Calculated properties

With rMS-RPBEl, we obtain for VTl₂F₄ in I4/mmm, tetragonal a calculated band gap E_g of 0.00 eV.

With DFT (LDA), we obtain for Zn₂RuGa₃ in R-3m, rhombohedral an average volume per atom of 15.0 Å³ per atom.

Calculations on Ru2CuAl3 in P4/mmm with PET-OMat-S (machine-learned potential) yield a C44 of 93.50 GPa, a Poisson's ratio (Hill) of 0.258, a longitudinal acoustic velocity (polycrystalline average) of 6.331 km s⁻¹, a transverse elastic wave velocity in the polycrystal of 3.616 km s⁻¹ and a Debye temperature derived from elastic moduli of 502.3 K.

Calculations on half-Heusler MgPtSb (under biaxial strain of +1% in the (110) plane) with PET-OMat-S (machine-learned potential) yield an average volume per atom of 21.6 Å³ per atom.

With Stillinger-Weber (force field), we obtain for Hg₆S₂Te₃Se in P1, triclinic an average volume per atom of 29.6 Å³ per atom.

With DFT-HSE06, we obtain for KPSSe2 in Immm a formation energy from the elements of -0.63 eV/atom.

Calculations on InGa₂PAs₂ in Cm, monoclinic with DFT-r2SCAN yield a m_h* (harmonic average over directions) of 0.134 m_0.

With DFT-r2SCAN, we obtain for CsRbPb2STe2 in Cm (+3.6% shear strain between [001] and [010]) (remark: without LO-TO splitting) a highest Γ-point phonon frequency of 228 cm-1.

With DFT-HSE06, we obtain for Ca₃MnCuO₅ in Imm2, orthorhombic an electronic DOS in a window of about ±0.4 eV centered on the Fermi energy of 0.052 states/eV per atom, a DOS spin polarization near E_F of -96.05 %, a maximum spin magnetic moment on a single atom of 2.996 μ_B and a Ca₃Cu₂O₅–Ca₃Mn₂O₅ mixing energy (Immm endmembers as reference) of -58.08 meV per atom.

With PET-OMAD-S (machine-learned potential), we obtain for Ti₂RhAl₃ in P3m1, trigonal a C44 of 42.52 GPa, a Poisson's ratio (Hill) of 0.343, a longitudinal acoustic velocity (polycrystalline average) of 5.737 km s⁻¹, a transverse elastic wave velocity in the polycrystal of 2.803 km s⁻¹ and a Debye temperature derived from elastic moduli of 375.2 K.

With WC, we obtain for CaY3 in P-6m2 a formation energy from the elements of 0.05 eV/atom.

With BLYP, we obtain for Ti2IrSi2 in P4/mbm a formation energy from the elements of -0.74 eV/atom.

Calculations on W₄AlC₂As in P-6m2, hexagonal with MACE-MPA-0 (machine-learned potential) (remark: doubtful: the cell is unstable against strain in DFT) yield a G_VRH of 89.61 GPa, a VRH-averaged elastic modulus E of 234.1 GPa, a C11 of 319.2 GPa, a C12 of 119.6 GPa, a C13 of 163.3 GPa and a C33 of 282.9 GPa.

Calculations on NbMoRh2Al4 in P-4m2 with DFT-HSE06 yield a formation energy from the elements of -0.49 eV/atom.

Calculations on Sc₅N₄ in R-3m, rhombohedral with r²SCAN+D3(BJ) (remark: without LO-TO splitting) yield a highest Γ-point phonon frequency of 616 cm-1.

Calculations on NaK₂Cl₃ in I4/mmm, tetragonal with DFT (LDA) yield a calculated band gap E_g of 4.86 eV.

Calculations on LaPd₃Au₂ in P6/mmm, hexagonal with PET-OMat-S (machine-learned potential) yield a formation energy from the elements of -0.64 eV/atom.

Calculations on Au4CuSn3 in Pmm2 with optPBE-vdW yield an electronic DOS in a window of about ±0.2 eV centered on the Fermi energy of 0.361 states/eV per atom.

Calculations on ordered Sr₀.₅Ca₀.₅S₃ in P-4, tetragonal with DFT-PBEsol yield an average volume per atom of 20.3 Å³ per atom.

With PET-MAD-S 1.6 (machine-learned potential), we obtain for RuCu₈ in I4/mmm, tetragonal (9 GPa) an average volume per atom of 11.2 Å³ per atom.

Calculations on ZnB2GeO6 in R-3 with DFT-PBEsol yield a G_VRH of 84.39 GPa, a VRH-averaged elastic modulus E of 218.4 GPa, a C11 of 393.6 GPa, a C12 of 140.0 GPa and a C13 of 92.14 GPa.

With AK13, we obtain for YCuSe₂ in C2/m, monoclinic a one-third of the trace of the high-frequency dielectric tensor of 7.516 and a mean long-wavelength refractive index of 2.742.

Calculations on Y2Zn2NiPtGe4 in C222 with PET-OMat-S (machine-learned potential) yield a G_VRH of 39.82 GPa, a VRH-averaged elastic modulus E of 105.5 GPa, a maximum phonon frequency at Γ (simulation cell) of 267.9 cm-1, an YZnNiGe₂–YZnPtGe₂ mixing energy (I-4m2 endmembers as reference) of -4.979 meV per atom, a Poisson's ratio (Hill) of 0.325 and a longitudinal acoustic velocity (polycrystalline average) of 4.389 km s⁻¹.

Calculations on Zn3LaAl8 in P3m1 with DFT-r2SCAN yield an electronic DOS in a window of about ±0.4 eV centered on the Fermi energy of 0.427 states/eV per atom.